compound; space group; method; worst-axis ρ0λ [×10⁻¹⁶ Ω m²]
Ag3 F2 Se1; Immm; r²SCAN; 263
Al8 Hf1 Y3; R3m; r²SCAN; 34.2